Computed values

bare Ru(0001) versus 4H-SiC(0001), with one OH on each top Si atom, initial uptake of bis(cyclopentadienyl)ruthenium with no inhibitor, precursor at 10 Pa / transition-state theory on rev-vdW-DF2//r2SCAN+rVV10 (no better than guessing on published processes) (remark: this method missed its lab check on sticking probabilities; first steps on ideal surfaces, not a film's selectivity; this approach missed its lab check on selectivity; uptake on Ru(0001) may be too high; uptake on hydroxylated SiC may be too low) / log10(rate on Ru(0001) / rate on hydroxylated SiC) at 150 °C: 34.2 / log10(rate on Ru(0001) / rate on hydroxylated SiC) at 250 °C: 28.4 / log10(rate on Ru(0001) / rate on hydroxylated SiC) at 350 °C: 24.4